amorphous Y39Hf31Al30 oxide by r2SCAN with HSE06's shift (remark: a learned potential made the glass) → theoretical Tauc bandgap E$_{g}$ 5.70 eV, n at 633 nm 1.938
glassy Ge$_{34}$Te$_{23}$Se$_{43}$ by r2SCAN with HSE06's shift (remark: a learned potential made the glass; this method failed a lab check: Tauc gap, between like materials) → theoretical Tauc bandgap E$_{g}$ 1.12 eV
glassy Ge$_{30}$As$_{29}$Se$_{41}$ by r2SCAN with HSE06's shift (remark: a learned potential made the glass; this method failed a lab check: Tauc gap, between like materials) → theoretical Tauc bandgap E$_{g}$ 1.23 eV
glassy 36.1La$_{2}$O$_{3}$·54.4ZrO$_{2}$·9.5GeO$_{2}$ by r2SCAN with HSE06's shift (remark: a learned potential made the glass) → theoretical Tauc bandgap E$_{g}$ 5.23 eV, n at 633 nm 2.092
glassy 69.3ZrO$_{2}$·30.7La$_{2}$O$_{3}$ by r2SCAN with HSE06's shift (remark: a learned potential made the glass) → theoretical Tauc bandgap E$_{g}$ 5.29 eV, n at 633 nm 2.097
glassy La$_{0.5}$Al$_{0.4}$Hf$_{0.1}$O$_{0.926}$N$_{0.416}$ by r2SCAN with HSE06's shift (remark: a learned potential made the glass) → theoretical Tauc bandgap E$_{g}$ 3.70 eV, n at 633 nm 2.139
glassy 70.5ZrO$_{2}$·13.6Ta$_{2}$O$_{5}$·15.9HfO$_{2}$ by r2SCAN with HSE06's shift (remark: a learned potential made the glass) → theoretical Tauc bandgap E$_{g}$ 4.95 eV, n at 633 nm 2.180
glassy Si$_{0.7}$Y$_{0.24}$Al$_{0.06}$O$_{0.74}$N$_{0.74}$ by r2SCAN with HSE06's shift (remark: a learned potential made the glass) → theoretical Tauc bandgap E$_{g}$ 4.65 eV, n at 633 nm 1.910